Simulation summary

HSE predicts that Ni₄Mn₃Fe [#139] (remark: doubtful: it includes the strain energy of another functional's geometry) has an E_f of -0.24 eV atom⁻¹.
r2SCAN+D3(BJ) gives an ultrathin sheet of NpOI [#129] (2 layers) (remark: doubtful) a theoretical E_g of 0.00 eV.
r²SCAN predicts that Ru substituting for Cu in Cu2ZnSnS4 [I-42m] (1 in 8) has a cell spin magnetic moment of 3 μB and a maximum local spin moment of 1.832 μB.
HISS predicts that SrCaPd₆Ga [#8] has a volume per atom of 18.8 Å3/atom.
r²SCAN predicts that Ta₃C₂ [#166] has a density of states within about 0.4 eV of the Fermi energy of 0.314 states/eV per atom.
HSE gives a (100)-oriented BeAg₂SnTe₄ surface [#121] (12.1 Å film) an ionisation energy of 5.38 eV.
AM05 predicts that an Al substitutional on Ge in calcium orthogermanate [#70] (1 in 6) has a theoretical widest band gap in the vicinity of the Fermi level of 3.687 eV and a theoretical E_LUMO − E_HOMO of 0.000 eV.
HSE predicts that MgYAu₄Zn₂ [#166] has a density of states within about 0.4 eV of the Fermi energy of 0.321 states/eV per atom.
r²SCAN gives ordered Mg₀.₅Hg₀.₅Se [#15] (remark: doubtful) an average electron effective mass of 0.45 m₀.
HISS predicts that a neutral Zn vacancy (next to 1 Al and 1 Zn) in Sr₃Zn₃Al [#2] (28-atom cell) has a density of states within about 0.4 eV of the Fermi energy of 0.571 states/eV per atom.
MACE-MPA-0 (machine-learned potential) predicts that ordered Y₂Si₀.₅Ge₀.₅S [#119] (remark: without LO-TO splitting) has a maximum zone-center phonon frequency (no LO-TO splitting) of 282 1/cm.
TPSS predicts that InAl2Ga3PAs5 [Cm] has a directionally averaged hole effective mass (harmonic mean) of 0.147 m₀.
GGA-PBEsol predicts that Ni2PdSn4 [P1] has an E_f of -0.35 eV atom⁻¹.
r²SCAN gives a (110)-oriented thortveitite-type cobalt(II) pyrophosphate surface (15.0 Å film) (remark: doubtful: the cell isn't fully relaxed) an electron affinity χ of 4.74 eV.
r2SCAN+rVV10 gives NbPt₂SeS₂Te₃ [#8] a density of states within about 0.4 eV of the Fermi energy of 0.497 states/eV per atom and an enthalpy of mixing ΔH_mix from the Cm end members NbPt₂Se₃Te₃ and NbPt₂S₃Te₃ of -8.783 meV per atom.
PET-OMat-S+D3(BJ) (machine-learned potential) predicts that a P substitutional on S in In₆Se₅S [#156] (1 in 4) has a substitution energy E_sub of 1.59 eV.
BEEF-vdW gives a Ni substitutional on Au (next to 7 In and 1 Sb) in Au₃In₄Sb₂ [#156] (1 in 12) a density of states within about 0.4 eV of the Fermi energy of 0.366 states/eV per atom.
r²SCAN predicts that MgPt2Ga [P63/mmc] has an a-axis lattice constant of 4.242 Å and a length of lattice vector c of 8.522 Å.
r²SCAN predicts that a (001)-oriented Pt₃Sn₄ surface [#12] (10.8 Å film) has an average nearest-neighbour interatomic distance of 2.677 Å, a separation of the film's two opposite outermost atomic planes of 8.791 Å and a shortest interatomic distance of 2.619 Å.
Stillinger-Weber (force field) gives Cd6S5Te [C2] a lowest Γ-point phonon frequency excluding acoustic modes (imaginary reported as negative) of 91.05 1/cm.
r²SCAN predicts that Al27Cu2Ni16 [R3m] (far pair) has an a-axis lattice constant of 12.06 Å, a length of lattice vector c of 14.60 Å and a closest separation of the Cu atom pair of 4.886 Å.
mBEEF predicts that a Pt substitutional on Sc in wolframite-type scandium tantalate (1 in 4) (remark: doubtful) has a theoretical widest band gap in the vicinity of the Fermi level of 1.255 eV.
GGA-PBEsol predicts that the (110) surface of V2MoPd [P4/mmm] (6.5 Å film) has a density of states within about 0.2 eV of the Fermi energy of 1.014 states/eV per atom.
DFT-LDA predicts that Mg3Au2Ag2 [R-3m] (remark: doubtful: it includes the strain energy of another functional's geometry) has an E_f of -0.42 eV atom⁻¹.
N12 gives a (100)-oriented ordered In₀.₂Ga₀.₈As₀.₈Sb₀.₂ surface [#44] (4.1 Å film) (remark: doubtful: it includes the strain energy of another functional's geometry) a specific surface energy of 0.39 J/m2.
GGA-PBEsol predicts that a neutral Au-on-Zn antisite in Y2AuZn [Fm-3m] (32-atom cell, from the pure elements) has a defect formation enthalpy ΔH_f of -1.08 eV.
GGA-PBEsol predicts that the (110) surface of Hf2RhAu3 [P4mm] (4.9 Å film) has a specific surface energy of 1.54 J/m2.
PBE0 gives a Cr substitutional on Cu in cuprous nitride [#221] (1 in 24) a theoretical widest band gap in the vicinity of the Fermi level of 1.161 eV, a theoretical E_LUMO − E_HOMO of 1.161 eV, a cell spin magnetic moment of 5 μB and a maximum local spin moment of 3.479 μB. In experiments on undoped Cu3N (Pm-3m), the band gap is 1.75 eV.
HSE predicts that a (112̄0)-oriented Hf₆InN surface [#148] (8.4 Å film) has a density of states within about 0.2 eV of the Fermi energy of 0.554 states/eV per atom.
HSE gives SrAgZn2In [C2] a density of states within about 0.4 eV of the Fermi energy of 0.442 states/eV per atom.
HSE12s predicts that a (100)-oriented Au₃Cu surface [#59] (11.6 Å film) (remark: doubtful: it includes the strain energy of another functional's geometry) has a specific surface energy of 0.84 J/m2.
r2SCAN-L gives a (0001)-oriented Ga₃Bi surface [#194] (4.6 Å film) (remark: doubtful) a WF of 4.28 eV.